crystal; symmetry; case; theory; remark; result
hydrogen-terminated Ge(110) surface; -; reaction CH3(g) + H* → CH4(g) (abstraction by a radical) at a surface Ge atom, 1.36 nm² slab cell; HSE06-D3(BJ)//r2SCAN+rVV10; "r2SCAN+rVV10 missed its lab check on barriers; no saddle was found"; ΔE‡_overall, largest rise from any state to a subsequent one, desorption step included 0.13 eV
monoclinic HfO2; P21/c; pair made of hafnium-site indium and hafnium-site zirconium, charge -1, atom: Zr with 7 O at 2.01 to 2.28 Å, part of the defect; r2SCAN ΔSCF; such values missed their lab check, which had only other elements; "Zr 3d core-level shift with respect to Zr_Hf in the 0 charge state -0.27 eV; initial-state Zr 3d binding-energy shift with respect to the Zr_Hf defect with charge 0 -0.27 eV; final-state component of the Zr 3d CLS (vs. Zr_Hf with q = 0) 0.00 eV"
amorphous phase of In-Ga-Zn-O with 1:4:1 cation stoichiometry; -; "O atom (of a hydroxyl; neighbours Ga at 1.97 Å (which has 5 O), Ga at 2.03 Å (5 O); H at 0.976 Å; 0.98 Å from the defect) at interstitial H (charge +1; as a hydroxyl; nearest metals Ga at 2.5 Å, Ga at 2.5 Å, Ga at 2.7 Å, Ga at 2.7 Å and Ga at 2.8 Å)"; r2SCAN with a full core hole; "such values missed their lab check; a learned potential made the glass"; "defect-induced shift of the same atom's O K-edge onset 1.71 eV; O K-edge XAS spectral centroid relative to that of the same atom in the absence of the defect 0.64 eV"
amorphous Ga-Zn oxide (Ga:Zn = 2:1); -; "O atom (bonded to 3 Ga; 2.62 Å from the defect) at an O vacancy holding one H (charge -1; as H on metal; the missing O was bonded to 3 Ga; nearest metals Ga at 1.2 Å, Ga at 1.8 Å, Ga at 2.8 Å, Ga at 2.9 Å and Zn at 3.5 Å)"; HSE06 on r2SCAN geometries; "such values missed their lab check; a learned potential made the glass; metals trap two of the electrons"; electric quadrupole coupling constant C_Q of the O-17 nucleus 5.37 MHz
amorphous In-Ga-Zn oxide (In:Ga:Zn = 5:1:6); -; "O atom (bonded to 1 In, 1 Ga and 2 Zn; 2.96 Å from the defect) at interstitial H (charge -1; as H on metal; nearest metals In at 1.8 Å, Ga at 2.2 Å, Zn at 2.6 Å, Zn at 2.7 Å and Ga at 2.9 Å)"; DFT-r2SCAN; "not checked against measurements; a learned potential made the glass; usually not the lowest form at this charge; without the cell's charged background, about 0.2 eV higher per unit of positive charge; with the core hole its sign may differ"; "initial-state ΔBE(O 1s) vs. the O mean in the defect-free film 0.92 eV; initial-state oxygen 1s core-electron binding energy minus that of the same atom without the defect 0.03 eV"
a free-standing (10-10) film of 12 cation layers cut from α (corundum, R-3c) Al2O3; -; indexed on a 4.8 × 4.8 × 13.0 Å cell, with 2 × (3 O replaced by 2 N) on each face per 62 Å² cell; r2SCAN+rVV10; not checked against measurements; "mean interplanar spacing of cation planes 1 and 2 over both film surfaces, indexed from each surface inwards 1.330 angstrom; mean interplanar spacing of cation planes 2 and 3 over both film surfaces, indexed from each surface inwards 1.428 angstrom; mean interplanar spacing of cation planes 3 and 4 over both film surfaces, indexed from each surface inwards 1.395 angstrom; mean interplanar spacing of cation planes 4 and 5 over both film surfaces, indexed from each surface inwards 1.357 angstrom; mean interplanar spacing of cation planes 5 and 6 over both film surfaces, indexed from each surface inwards 1.383 angstrom; mean interplanar spacing of cation planes 6 and 7 over both film surfaces, indexed from each surface inwards 1.361 angstrom"
Si vacancy near the nitrided SiO2/4H-SiC interfaces on both polar faces; -; 3.2 Å into the 4H-SiC from interface 1, the Si face, (0001), of 4H-SiC against nitrided SiO2, at a site bonded to 4 C; DFT-HSE06; "one site in one model; a metastable level; the defect moves or rebonds away from this site; its rebonding leaves an atom further out short of a bond; this method missed its lab check"; thermodynamic transition level ε(+1/-1) relative to the 4H-SiC valence band maximum 2.01 eV
dissociation of Ni(CH3N(CH2)CH2CH2N(CH3)CH3)* into Ni* and CH3N(CH2)CH2CH2N(CH3)CH3* on Al-terminated Ni2Al3(10-11); -; -; rev-vdW-DF2; "this method missed its lab check; the surface itself rearranges"; activation barrier relative to the adsorbed reactant 1.09 eV
amorphous In-Ga oxide (In:Ga = 1:2); -; "In atom (neighbours O at 2.12, 2.12, 2.15, 2.20, 2.23 and 2.38 Å; nearest metal Ga at 3.07 Å; 2.59 Å from the defect) at interstitial H (charge +1; as a hydroxyl; nearest metals Ga at 2.4 Å, Ga at 2.5 Å, In at 2.6 Å, Ga at 2.9 Å and In at 3.3 Å)"; r2SCAN ΔSCF; "not checked against measurements; a learned potential made the glass; includes a lasting rearrangement of the glass; without the cell's charged background, about 0.2 eV higher per unit of positive charge"; ΔE_B(In 3d) with respect to the pristine-film In average -0.21 eV
gaseous GeCl4(PMe3); -; name: tetrachloro(trimethylphosphine)germanium; G0W0@ωB97X-D3(BJ)//ωB97X-D3(BJ); -; "BE of occupied level 7 (levels counted from the highest, degeneracies grouped) 13.5 eV; BE of occupied level 8 (levels counted from the highest, degeneracies grouped) 13.8 eV; BE of occupied level 9 (levels counted from the highest, degeneracies grouped) 14.8 eV; BE of occupied level 10 (levels counted from the highest, degeneracies grouped) 15.3 eV; BE of occupied level 11 (levels counted from the highest, degeneracies grouped) 16.1 eV; BE of occupied level 12 (levels counted from the highest, degeneracies grouped) 17.4 eV"
gas-phase reaction Pt(acac)2 + NH2 → Pt(CH3C(O)CHC(CH2)O)(acac) + NH3; -; acac: acetylacetonate; r2SCAN-D4//ωB97X-D3(BJ); the same calculation in ωB97M-V missed its lab check on activation energies; doublet TS enthalpy relative to isolated reactants (T = 298 K) 0.6 kJ mol⁻¹
initially clean Mo(110) with 4.8 N atoms added per nm²; -; recoil ejection of MoN from the surface, outward kick normal to the surface on all of MoN including shared ligands, 10 Mo-Mo, 1 Mo-N, 2 N-Mo bonds to the surface, Mo 0.94 Å below the highest atom, A = 0.84 nm², T = 0 K; DFT-r2SCAN; -; "mean length of the Mo-Mo bonds anchoring it to the surface, before the kick 2.96 angstrom; d(Mo–N) for the bond to the surface before the kick 2.09 angstrom; pre-kick mean N-Mo bond length to the surface 1.96 angstrom; intra-group Mo-N bond length in the unkicked structure 2.00 angstrom; group Bader charge q_Bader before recoil -0.50 e; Bader charge on the kicked Mo atom before the kick 0.61 e"
hydroxylated anatase TiO2(001), with 4.7 terminal OH per nm²; -; "C atom (in C6H16N2Ti; bonded to 2 H, N and C; one of 2 alike) of the adsorbed product of the step O-H* + O-Ti(NEtMe)3* → (O)2Ti(NEtMe)2* + HNEtMe (earlier: Ti(NEtMe)4 binds at O-H and loses NEtMe as HNEtMe), coverage 0.78 per nm²"; r2SCAN on r2SCAN+rVV10 geometries; "the real surface's full reconstruction is left out; the product may have lower forms"; "C Bader charge (ground state) 0.41 e; final-state Bader charge of C, including the core-hole charge -0.73 e; adsorbate's uptake of Bader electrons in response to core ionisation (overstates the charge transfer) 0.17; range (max − min) of C 1s shifts over like atoms in the initial-state approximation 0.09 eV"
hydroxylated hexagonal La2O3(0001), with 10.0 OH per nm²; -; "In atom (in C2H6In; bonded to 2 C, and to 2 O of the surface) of the adsorbed product of the step O-H* + InMe3 → O-InMe2* + CH4, coverage 0.83 per nm²"; r2SCAN on r2SCAN+rVV10 geometries; "one of several forms of this termination; the surface is metastable, as it has a lower form; the product may have lower forms; a little less sure, as it converged slowly"; "final-state Bader charge of In, including the core-hole charge 1.82 e; adsorbate's uptake of Bader electrons in response to core ionisation (overstates the charge transfer) 0.27"
bare zinc-blende ZnS(110); -; "C atom (bonded to 3 H and C; one of 2 alike) of intact adsorbed acetylacetone (enol), adsorbed at a surface density of 0.82 × 10¹⁴ per cm²"; PBEsol ΔSCF on r2SCAN+rVV10 geometries; its lab check passed, but had no case like this; C 1s core-level binding energy (CLBE, from the surface's pre-adsorption vacuum level, aligned to one measured peak) 291.05 eV
ZrSiO4; I41/amd; B on O's site; DFT-r2SCAN; -; "d_NN(B–O) at q = 0 1.58 angstrom; distance of the B atom from the lattice site, charge 0 0.78 angstrom; d_NN(B–Si) at q = -2 1.80 angstrom; distance of the B atom from the lattice site, charge -2 0.13 angstrom; d_NN(B–Si) at q = -3 1.77 angstrom; distance of the B atom from the lattice site, charge -3 0.16 angstrom"
HCOOH* → HCO* + OH* on the Ru(10-15) surface with 1.8 (Cp) nm⁻² preadsorbed; -; simulation cell of 1.69 nm² in the surface plane; harmonic transition-state theory on rev-vdW-DF2; this method missed its lab check on clean surfaces' barriers; "log10(k_1/s⁻¹), forward step, T = 200 °C 9.2; log10(k_1/s⁻¹), forward step, T = 300 °C 9.9; log10(k_1/s⁻¹), forward step, T = 400 °C 10.4; 300 °C reverse rate constant per site at unit coverages, log10(k/s⁻¹) -1.2"
Nb4N3; I4/mmm; niobium-site chromium, most stable of the symmetry-inequivalent sites, chemical-potential limits from the pure elements or the onset of spontaneous vacancies, other compounds neglected; DFT-r2SCAN; not checked against measurements; "dissolution energy of Cr from bulk Cr (Nb-rich) 1.10 eV; dissolution energy of Cr from bulk Cr (N-rich) -0.53 eV"
amorphous In-Ga-Zn oxide (In:Ga:Zn = 3:2:1); -; "Ga atom (bonded to 4 O; 3.15 Å from the defect) at interstitial H (charge -1; as H on metal; nearest metals Zn at 1.8 Å, In at 1.9 Å, Ga at 2.6 Å, Ga at 3.0 Å and In at 3.0 Å)"; LAK on r2SCAN geometries; "such values missed their lab check; a learned potential made the glass; usually not the lowest form at this charge"; ⁷¹Ga quadrupole coupling C_Q (eQV_zz/h) -11.7 MHz
amorphous phase of In-Ga-Zn-O with 1:3:6 cation stoichiometry; -; "Zn atom (bonded to 3 O; 1.44 Å from the defect) at an O vacancy with one H 4.2 Å away (charge -1; as H on metal; the missing O was bonded to 1 Ga and 3 Zn; the metals nearest to the vacant site are Zn at 1.4 Å, Zn at 1.4 Å, Zn at 1.6 Å, Zn at 3.4 Å and Zn at 3.4 Å)"; LAK on r2SCAN geometries; "such values missed their lab check; a learned potential made the glass; metals trap two of the electrons, and in HSE06 such forms are almost never as stable as charge +1"; ⁶⁷Zn NQCC (C_Q) 21.8 MHz
ferroelectric LiNbO3; R3c; Rh on Nb's site, with the pure elements as reservoirs; rev-vdW-DF2 with HSE06 band edges; not checked against measurements; "defect formation enthalpy with the Fermi energy at midgap 8.35 eV; thermodynamically stable charge state at E_F = E_VBM + E_g/2 -1 e"
V-substituted ZnO (P63mc, Zn-site dopant fraction 1.39%, dopant density 5.9×10²⁰ cm⁻³); -; periodically repeated neutral dopants, lattice constants fixed at the undoped r2SCAN values, no SOC; TASK on r2SCAN geometries; not checked against measurements; "computed mean energy of the in-gap dopant band (majority spin, VBM = 0) 1.47 eV; computed onset of the in-gap majority-spin impurity band (VBM set to zero) 1.47 eV; computed E_top − E_VBM of the majority-spin in-gap impurity band 1.48 eV; in-gap impurity band filling (majority spin) 100 %; V character of the majority-spin in-gap impurity band 81 %; weight on the first coordination shell of V of the majority-spin impurity band (IB) within the bandgap 12 %"
TaN; Fm-3m; freestanding [111]-oriented nanowire, 0.65 nm in diameter,, periodic Ta12N12 cell of 24 atoms, current parallel to the wire, at 300 K; PBEsol + non-self-consistent spin-orbit coupling on rescaled r2SCAN geometries; "not checked against measurements; partly reconstructed from the ideal cut; functionals differ widely on its moments; gapped, so only thermal carriers conduct and the value is very unsure"; "ballistic conductance 0.0465 G₀; ballistic Landauer conductance per cross-sectional area G/A 0.0109 ×10¹⁵ S/m²; ballistic conductance per area normalized to the bulk value 0.0067; electrical conductivity normalized to the bulk value for the same constant relaxation time 0.0006"
fluorinated bixbyite In2O3(111), with 10.1 F per nm²; -; recoil ejection of InF from the surface, collective outward surface-normal recoil of 11.77 eV on InF with its co-shared ligands, 2 In-O, 3 In-F and 1 F-In substrate bonds, In 1.32 Å below the highest atom, 1.78 nm² cell, 0 K, one trajectory; r2SCAN molecular dynamics; -; "increase in potential energy at t = 14.14 fs 1.26 eV; increase in potential energy at t = 26.03 fs 2.38 eV; increase in potential energy at t = 41.62 fs 3.76 eV; increase in potential energy at t = 57.14 fs 4.63 eV; increase in potential energy at t = 75.17 fs 5.52 eV; increase in potential energy at t = 95.58 fs 6.20 eV"